r²SCAN+D3(BJ) run on GeC in P42/mnm finished: theoretical band gap = 2.51 eV
DFT-HSE06 run on LaPt2Ga in P63/mmc (remark: doubtful: it includes the strain energy of another functional's geometry) finished: formation energy = -1.15 eV/atom
HSE12 run on NbNi3(0001) slab in R-3m, 6.4 Å slab (remark: doubtful: it includes the strain energy of another functional's geometry) finished: surface energy = 2.39 J/m2
DFT-PBEsol run on Cd3Hg2Se5 in R3m, (11-20) surface, 6.5 Å film finished: theoretical band gap = 1.09 eV